Calculated properties

crystal & space group & case & theory & remark & result \\
\hline
NbPtGe & P21/m & (010) surface, 5.8 Å film & DFT-r2SCAN & - & average nearest-neighbor distance ⟨d$_{NN}$⟩ 2.528 Å; film thickness t from the outermost nuclear positions 4.484 Å; smallest interatomic separation 2.440 Å \\
RhPt2Zn & I4/mmm & (100) surface, 7.7 Å film & DFT-r2SCAN & - & average nearest-neighbor distance ⟨d$_{NN}$⟩ 2.671 Å; film thickness t from the outermost nuclear positions 5.790 Å; smallest interatomic separation 2.649 Å \\
Zr$_{2}$PdAl & P4/mmm & (110) surface plane, film 10.6 angstroms in thickness & DFT-r2SCAN & - & average nearest-neighbor distance ⟨d$_{NN}$⟩ 2.857 Å; film thickness t from the outermost nuclear positions 8.620 Å; smallest interatomic separation 2.810 Å \\
CaIr$_{2}$O$_{6}$ & P-31m & (10-11) surface plane, film 13.2 angstroms in thickness & DFT-r2SCAN & doubtful & average nearest-neighbor distance ⟨d$_{NN}$⟩ 1.964 Å; film thickness t from the outermost nuclear positions 12.14 Å; smallest interatomic separation 1.790 Å \\
Cs$_{2}$Zn$_{2}$STe$_{2}$ & C2/m & (110) surface plane, film 8.2 angstroms in thickness & DFT-HSE06 & - & average nearest-neighbor distance ⟨d$_{NN}$⟩ 2.680 Å; film thickness t from the outermost nuclear positions 7.745 Å; smallest interatomic separation 2.239 Å \\
NbW$_{3}$Te$_{8}$ & - & ultrathin sheet & DFT-r2SCAN & - & average nearest-neighbor distance ⟨d$_{NN}$⟩ 2.738 Å; vertical distance between the top and bottom atoms 3.725 Å; lattice constant a 7.152 Å; average distance between W and its 6 nearest neighbours 2.741 Å; average distance between Nb and its 6 nearest neighbours 2.792 Å \\
RbCu$_{2}$I$_{3}$ & Pnma & (001) surface plane, film 16.6 angstroms in thickness & DFT-HSE06 & - & average nearest-neighbor distance ⟨d$_{NN}$⟩ 2.781 Å; film thickness t from the outermost nuclear positions 17.73 Å; smallest interatomic separation 2.511 Å \\
Sr2Ag2In & C2/c & (010) surface, 6.1 Å film & DFT-PBEsol & - & average nearest-neighbor distance ⟨d$_{NN}$⟩ 2.921 Å; film thickness t from the outermost nuclear positions 4.968 Å; smallest interatomic separation 2.715 Å \\